Computed values

## [MoO(C$_3$H$_2$O$_4$)(OH)(H$_2$O)$_2$] in aqueous solution, distorted octahedral, doublet, ligand bound by 2 carboxyl O; ligand, in any protonation state: malonate
ωB97M-V/SMD//B3LYP-D4 with no outer waters results
lowest Wiberg bond order from Mo to the ligand's carboxyl O: 0.49
highest Wiberg bond order from Mo to the ligand's carboxyl O: 0.57
Wiberg bond order from Mo to oxo: 1.96
Wiberg bond order from Mo to hydroxide: 0.77
lowest Wiberg bond order from Mo to water: 0.17
highest Wiberg bond order from Mo to water: 0.32